Formula  Symmetry  System  Functional  Remark  Result
CoIn2Ni2  No. 107  -  HSE12  -  D(E) averaged from about 0.2 eV below to about 0.2 eV above EF 0.215 states/eV per atom; spin polarization P close to the Fermi level 2.82 %; maximum atom-resolved spin moment 1.819 μB
Y6ScInN8  No. 10  -  r2SCAN0  -  calculated band gap 2.46 eV
MgPbSSe  No. 160  -1.2% axial strain in the [0001] direction  PBEsol  -  cell volume per atom 22.8 A^3/atom
ZrTiPt10P2  No. 139  constrained to the TiAlPt10P2 lattice  r2SCAN  -  ⟨dNN⟩ 2.530 Å; mean distance between the zirconium site and the 12 closest atoms 2.802 Å
CrPt7  Fm-3m  -  PBEsol+SOC  -  D(E) averaged from about 0.2 eV below to about 0.2 eV above EF 1.452 states/eV per atom; maximum atom-resolved spin moment 2.936 μB; maximum absolute local orbital moment 0.164 μB
CrNi4  I4/m  -  MACE-MPA-0 (machine-learned potential)  -  C44 139.0 GPa; νH 0.290; polycrystalline P-wave velocity 6.269 km/s; S-wave velocity of the polycrystalline material 3.410 km/s; θD from elastic constants 508.0 K
Au2SnBi  No. 59  -  PET-MAD-S 1.6 (machine-learned potential)  -  cell volume per atom 24.2 A^3/atom
In3AlP3Sb  No. 6  -  PBEsol  -  cell volume per atom 26.2 A^3/atom
KFeTa2O6  No. 225  -  r2SCAN  not the ground state  polycrystalline P-wave velocity 7.017 km/s; S-wave velocity of the polycrystalline material 3.701 km/s; θD from elastic constants 530.5 K
Pb6SSeTe4  No. 8  -  r2SCAN  -  cell volume per atom 32.8 A^3/atom
Ag2Sn3GeTe6  No. 12  -  PBEsol  -  formation energy -0.18 eV atom⁻¹
IF5  Cmc21  at 4 GPa  GW (G0W0 from r2SCAN)  -  calculated lowest direct bandgap 8.030 eV